Simulation summary

Compound  Case  Functional  Remark  Result
(100)-cut slab of B1-GaN (Fm-3m) with 12 cationic layers and vacuum on both sides  nothing adsorbed on either face  r²SCAN+rVV10  not checked against measurements  effective coordination number (ECN) in cation layer 1 from the surface, top and bottom averaged 5.0; effective coordination number (ECN) in cation layer 2 from the surface, top and bottom averaged 6.0; effective coordination number (ECN) in cation layer 3 from the surface, top and bottom averaged 6.0; effective coordination number (ECN) in cation layer 4 from the surface, top and bottom averaged 6.0; effective coordination number (ECN) in cation layer 5 from the surface, top and bottom averaged 6.0; effective coordination number (ECN) in cation layer 6 from the surface, top and bottom averaged 6.0
aqueous cleavage of the Ge-S bond of Ge(OH)3-SGeH3 (a cluster model of sulfur-passivated germanium) by OH⁻  with 3 extra explicit water molecules and 1 M etchant, via an associative route  r²SCAN-D4/SMD//B3LYP-D4  this method missed its lab check  complexation free energy at 25 °C (reactant complex minus separated reactants) -19.4 kJ mol⁻¹; activation free energy from the separated reactants to the first transition state (Ge–O bond formation) at 25 °C 24.4 kJ mol⁻¹; relative Gibbs energy of the intermediate adduct (25 °C, separated reactants taken as zero) -9.7 kJ mol⁻¹; G(TS2) − G(separated reactants) for the Ge–S bond-breaking step at 25 °C -1.7 kJ mol⁻¹; product-complex free energy at 25 °C, referenced to the free reactants -27.0 kJ mol⁻¹
Gd-doped monoclinic HfO2 (P21/c) with Gd on 6.25% of cation sites and charge-compensating vacancies on 1.56% of O sites  lattice-matched to the polar phase's (001) plane under -2% biaxial strain, own minimum-energy orientation, cation disorder from a single Hf30Gd2O63 SQS  r²SCAN+rVV10  not checked against measurements  ⟨ε^S⟩, static relative permittivity 16.4; static permittivity normal to the film at fixed strain, with its long axis along the film's normal and its twofold axis in the film's plane 14.5; ε_∞ (mean) 4.56; smallest eigenvalue of the static ε_r tensor at zero strain change 14.1; middle principal static relative permittivity at fixed strain 17.2; largest principal static dielectric constant at fixed strain 17.9
reaction AlH(Me-amd)* → Al(Me-amd)* + H* on Al/Ir-terminated IrAl(110)  Me-amd: N,N'-dimethylacetamidinate  rev-vdW-DF2  this method puts whole depositions too far uphill; a bond is so stretched that an adsorbate may be little more than its pieces  Δ_rE for separately adsorbed species -0.03 eV